Computed values

r²SCAN+rVV10 run on tBuSH adsorbed on bare Cu(111), intact molecule, surface coverage 1.14 nm^-2 finished: shortest bond from adsorbate S to surface Cu = 2.30 Å, largest change in S-C bond length on adsorption = 0.034 Å